When a Zn atom (bonded to 4 O; 2.44 Å from the defect) at interstitial H (charge -1; as a hydroxyl; nearest metals Zn at 2.3 Å, In at 2.4 Å, Zn at 2.4 Å, Zn at 2.5 Å and Zn at 2.8 Å) in amorphous InGaZnO4 is calculated with r²SCAN (remark: such values missed their lab check; a learned potential made the glass; it may ionize in a larger cell; metals trap two of the electrons, and in HSE06 such forms are almost never as stable as charge +1; includes a lasting rearrangement of the glass), the quadrupole coupling C_Q of ⁶⁷Zn is 23.3 MHz and the field-gradient asymmetry η is 0.47.